{"formula": "ordered NaZn0.5Hg0.5As", "sg": "#115", "xc": "DFT (PBEsol)", "calculated band gap E_g [eV]": 0.0}
{"formula": "YNbO4 (yttrium niobium oxide)", "sg": "#13", "case": "neutral interstitial H atom (H(i)), 24-atom cell, from the pure elements", "xc": "r²SCAN+D3(BJ)", "remark": "doubtful: it includes the strain energy of another functional's geometry", "ΔE_f [eV]": 1.8}
{"formula": "ordered Si0.5Ge0.5(010)", "sg": "#38", "case": "13.9 Å film, hydrogen-capped", "xc": "HSE06 hybrid DFT", "calculated minimum vertical band gap [eV]": 1.511}
{"formula": "monoclinic Ga2O3(001)", "case": "11.2 Å film", "xc": "r2SCAN meta-GGA", "remark": "doubtful: it includes the strain energy of another functional's geometry", "surface energy [J m-2]": 1.3}
{"formula": "TaWS3Se", "case": "sheet", "xc": "DFT (PBEsol)", "remark": "doubtful", "work function [eV]": 5.7}
{"formula": "LaYTa2O8 (lanthanum yttrium tantalum oxide)", "sg": "#3", "xc": "MACE-MPA-0 (machine-learned potential)", "incompressibility [GPa]": 128}
{"formula": "ordered Sn0.25Si0.25Ge0.5(10-10)", "sg": "#186", "case": "14.3 Å film, hydrogen-capped", "xc": "BLYP", "calculated band gap E_g [eV]": 0.3}
{"formula": "Ti5V3Si8 (titanium vanadium silicide)", "sg": "#65", "case": "neutral vacancy on the Ti sublattice (v(Ti)) (site 1 of 3), 32-atom cell", "xc": "r2SCAN meta-GGA", "mean radial displacement of the defect's first coordination shell (positive outward) [Å]": -0.047, "greatest distance moved by any host atom [Å]": 0.134}
{"formula": "MnCoPt3Ni3 intermetallic", "sg": "#115", "case": "neutral interstitial C atom (C(i)), 32-atom cell, from the pure elements", "xc": "MACE-MPA-0 (machine-learned potential)", "ΔE_f [eV]": 1.1}
{"formula": "GdSb (gadolinium antimonide)", "sg": "#225", "case": "Pb dopant on a Sb site (Pb(Sb)), 1 in 16", "xc": "r2SCAN meta-GGA", "average DOS within approximately ±0.4 eV of the Fermi level [states/eV per atom]": 0.193, "spin polarization ratio near the Fermi energy [%]": -0.57, "largest on-site spin moment [Bohr magnetons]": 7.041}
{"formula": "ordered ScIn0.5Al0.5O3", "sg": "#146", "xc": "GW (G0W0 from PBE)", "calculated band gap E_g [eV]": 5.4}
{"formula": "Ag9InGaBi intermetallic", "sg": "#143", "case": "neutral interstitial Ag (Ag(i)), 36-atom cell, from the pure elements", "xc": "DFT (PBE)", "ΔE_f [eV]": 0.7}
{"formula": "TiGaCl6 (titanium gallium chloride)", "case": "neutral vacancy on the Ti sublattice (V(Ti)) in a sheet, 32-atom cell", "xc": "HSE06 hybrid DFT", "calculated maximum gap around the Fermi energy [eV]": 3.249, "calculated electronic gap between occupied and empty levels [eV]": 3.249}
{"formula": "GaAl5Sb5As", "sg": "Pmm2", "xc": "r2SCAN meta-GGA", "average distance between Sb and its 4 nearest neighbours [Å]": 2.664}
{"formula": "YScTa2O8", "sg": "P2", "xc": "DFT (PBEsol)", "static dielectric constant κ": 23}
{"formula": "Hf2Zr2Ni7Ge6 (hafnium zirconium nickel germanide)", "sg": "#69", "xc": "DFT (PBE)", "average DOS within approximately ±0.4 eV of the Fermi level [states/eV per atom]": 0.749, "mixing enthalpy with respect to Im-3m Hf4Ni7Ge6 and Im-3m Zr4Ni7Ge6 [meV/atom]": -1.621}
{"formula": "Hf1 Pt1 Se2 Te2", "sg": "#6", "case": "isolated sheet, 1 layer", "xc": "optB88-vdW", "work function [eV]": 4.4}
{"formula": "ordered Sn0.1Ge0.7Si0.2", "sg": "#8", "case": "neutral vacancy on the Sn sublattice (V(Sn)), 40-atom cell, from the pure elements", "xc": "r2SCAN meta-GGA", "ΔE_f [eV]": 2.2}
{"formula": "TiAl2", "sg": "I41/amd", "xc": "DFT (PBE)", "remark": "doubtful: it includes the strain energy of another functional's geometry", "formation energy per atom [eV per atom]": -0.4}
{"formula": "LaMnAs (lanthanum manganese arsenide)", "sg": "#129", "xc": "r²SCAN+rVV10", "remark": "doubtful: it includes the strain energy of another functional's geometry", "formation energy per atom [eV per atom]": -0.7}
{"formula": "TiWAl6 intermetallic", "sg": "#65", "case": "neutral vacancy on the Al sublattice (V(Al)) (site 3 of 3), 32-atom cell, from the pure elements", "xc": "PET-MAD-S 1.6 (machine-learned potential)", "ΔE_f [eV]": 1.9}
{"formula": "CuAl5 intermetallic", "sg": "#10", "case": "(001) face, 6.7 Å film", "xc": "DFT (PBE)", "average DOS within approximately ±0.2 eV of the Fermi level [states/eV per atom]": 0.532}
{"formula": "TlGeF3", "sg": "P21/m", "case": "sheet, 1 layer", "xc": "HSE06@PBE", "calculated minimum vertical band gap [eV]": 5.511}
{"formula": "HfPtS4 (hafnium platinum sulfide)", "sg": "#10", "xc": "PBE+D3(BJ)", "formation energy per atom [eV per atom]": -1.0}
{"formula": "TaW3Se8 (tantalum tungsten selenide)", "sg": "#25", "case": "neutral Ta-on-W antisite defect (Ta(W)) (site 1 of 3), 24-atom cell", "xc": "PBE+D3(BJ)", "mean radial displacement of the defect's first coordination shell (positive outward) [Å]": 0.029, "greatest distance moved by any host atom [Å]": 0.052}
{"formula": "ordered AuBr0.5Cl0.5", "sg": "#119", "xc": "PBE+D3(BJ)", "incompressibility [GPa]": 19}
{"formula": "Fe1 P1 Se3", "sg": "#148", "case": "isolated sheet, 3 layers", "xc": "DFT-LDA", "remark": "doubtful", "average DOS within approximately ±0.2 eV of the Fermi level [states/eV per atom]": 0.534}
{"formula": "antifluorite Mg2Ge", "sg": "Fm-3m", "case": "(111) surface, 14.8 Å film", "xc": "PW91", "remark": "doubtful: it includes the strain energy of another functional's geometry", "surface energy [J m-2]": 0.6}
{"formula": "Mg2PtSi (magnesium platinum silicide)", "case": "slab cut parallel to the (10-10) plane, about 7 Å thick (on the ordered crystal's own axes), with In for the outermost Mg", "xc": "DFT-LDA", "average DOS within approximately ±0.2 eV of the Fermi level [states/eV per atom]": 0.435}
{"formula": "HfCoSi (hafnium cobalt silicide)", "sg": "#216", "xc": "PET-OMat-S (machine-learned potential)", "cell volume per atom [Å3/atom]": 16}
{"formula": "Sc3Y2N5 (scandium yttrium nitride)", "sg": "#139", "case": "(110) face, 7.1 Å film", "xc": "DFT (PBE)", "EA [eV]": 3.0}
{"formula": "Hg2ZnTe3 (mercury zinc telluride)", "sg": "#5", "case": "neutral Hg-on-Zn antisite defect (Hg(Zn)), under -2% of biaxial strain in the (100) plane (on the ordered crystal's own axes), 24-atom cell", "xc": "r²SCAN+D3(BJ)", "calculated maximum gap around the Fermi energy [eV]": 0.592, "calculated electronic gap between occupied and empty levels [eV]": 0.592}